Computed values

| Crystal | Symmetry | Functional | Result | experiment |
|---|---|---|---|---|
| Fe6Al2C | Fm-3m, no. 225 | DFT-r2SCAN | B0 158 GPa | - |
| BaMg2Sb2 | P-3m1, no. 164 | DFT-HSE06 | theoretical Eg (direct) 2.12 eV | - |
| Sr2Fe3As4 | Ibam, no. 72 | DFT-r2SCAN | largest atomic magnetic moment 2.90 Bohr magnetons; saturation magnetization 0.14 T; magnitude of the spin polarization at the Fermi level 35 %; energy of the lowest non-ferromagnetic order relative to the ferromagnetic state -246 meV per magnetic atom | - |
| Li6SrON2 | R-3m, no. 166 | DFT-HSE06 | theoretical electronic band gap 2.50 eV | - |
| NaLi5(CO3)3 | P1, no. 1 | DFT-HSE06 | E_f -1.92 eV atom⁻¹ | - |
| BaNiO2 | I-42d | r2SCAN+U | crystallographic density Dx 6.16 g/cm³; formation energy with respect to competing phases 167 meV per atom | - |
| Cu2TeS3 | Cc, no. 9 | DFT-HSE06 | theoretical electronic band gap 1.55 eV | - |
| CoVO3 | C2/m, no. 12 | r2SCAN+U | E_f -1.97 eV atom⁻¹ | - |
| LuBi2O4F | I-4m2, no. 119 | DFT-HSE06 | theoretical Eg (direct) 2.93 eV; crystallographic density Dx 8.66 g/cm³; formation energy with respect to competing phases 29 meV per atom | - |
| alpha-Fe2O3 | R-3c, no. 167 | r2SCANh | net magnetization 0.00 μ_B/atom | saturation moment per atom 0.002 μB (α (hematite), in a saturating field, along perpendicular to [111], weak ferromagnetic moment of canted antiferromagnet) |
| InSnTe | R-3m, no. 166 | DFT-r2SCAN | E_f -0.31 eV atom⁻¹ | - |
| PuPt3 | Pm-3m | DFT-PBE | crystallographic density Dx 19.12 g/cm³; formation energy with respect to competing phases 2 meV per atom; cohesive energy 5.68 eV atom⁻¹; DOS at EF 1.97 per eV per atom | - |